The (11-20) surface of NaSnS2 in R-3m (3.8 Å film) was studied in GGA-PBE (remark: doubtful: it includes the strain energy of another functional's geometry), where its specific surface energy equals 0.3 J/m².
TaSi₃C₄ in P3m1 was studied in r²SCAN, where its a equals 3.138 Å and its lattice parameter c equals 21.14 Å.
ZnGe₂SiTe₂ in R3m was studied in PBE+D3(BJ), where its a equals 4.056 Å and its lattice parameter c equals 32.94 Å.
Within GGA-PBEsol, a magnesium atom occupying an indium lattice site (Mg_{In}) in GaAlInYO₆ in R3 (substituted fraction x = 1/4) is found to have a total magnetization of the cell of 0.998 μB and a highest spin moment of any atom of 0.061 μB.
Within PET-OMat-S (machine-learned potential), the (10-10) surface of wurtzite BeO in P63mc (9.3 Å film) is found to have a specific surface energy of 1.3 J/m².
A neutral cadmium monovacancy (V_{Cd}) (site 4 of 4) in MnCd₄S₅ in Cm (30-atom cell, μi = μi(pure element)) was studied in GGA-PBEsol, where its formation enthalpy equals 2.9 eV.
Within GGA-PBEsol, the Hf₃CN₂ (101̄0) surface in P3̄m1 (slab thickness = 5.6 Å) (remark: doubtful: it includes the strain energy of another functional's geometry) is found to have a specific surface energy of 3.1 J/m².
Within GGA-PBE, Hf3ZrO8 in I-42m is found to have a theoretical largest gap near EF of 4.460 eV and a theoretical occupied-unoccupied gap of 4.460 eV.